crystal  symmetry  case  method  result
Zr4In2CO  P-3m1, #164  -  r2SCAN meta-GGA  near-Fermi-level density of states (DOS, window half-width ≈ 0.2 eV) 0.479 states/eV per atom
Al5AsSb4  I-4  at 0.5 GPa  evGW0@PBEsol  calculated band-gap energy 1.66 eV